Calculated properties

DFT-r2SCAN run on Ga3Al3O8 (Cm) finished: heat of formation = -2.61 eV per atom
DFT-PBEsol run on Hf2Ta2N3 (I4/mmm) finished: ρ_calc = 14.78 g cm⁻³, signed distance to the hull of all other phases (positive above) = 110 meV atom⁻¹, total DOS at the Fermi energy = 0.44 per eV per atom
DFT-r2SCAN run on lithium metasilicate (Cmc21), (100) face finished: E_vac − E_VBM = 6.17 eV
r2SCAN+D4 run on SbTeBr (Pnma) finished: elastic shear modulus = 6 GPa, Young's modulus = 16 GPa
r2SCAN+rVV10 run on KIn2Sb2 (R-3m), (01-15) surface finished: surface energy per unit area = 0.28 J/m^2
DFT-HSE06 run on As (Cmce) finished: calculated minimum direct band gap = 0.32 eV [experiment: band gap 0.3 eV (black arsenic, direct, bulk)]
DFT-HSE06 run on Ge7Si (Pm) finished: calculated minimum direct band gap = 0.97 eV
DFT-HSE06 run on Ag2BeSiTe4 (I-42m) finished: calculated minimum direct band gap = 0.96 eV, ρ_calc = 5.61 g cm⁻³, signed distance to the hull of all other phases (positive above) = 62 meV atom⁻¹
DFT-r2SCAN run on Hf2Ni (I4/mcm), (211) face, spin polarisation off finished: work function = 4.09 eV
r2SCAN+rVV10 run on Be3TeS2 (Cmc21) finished: mean atomic volume = 16.8 A^3/atom
DFT-r2SCAN run on Nb6InSb (Pm-3) finished: elastic shear modulus = 46 GPa, Young's modulus = 128 GPa
DFT-r2SCAN run on L12 MnNi3 finished: magnetic moment per atom = 1.39 μB per atom [experiment: saturation moment per atom 1.015 μB (ordered, annealed 3 weeks at 470 C, extrapolated to infinite field and 0 K, specific magnetization)]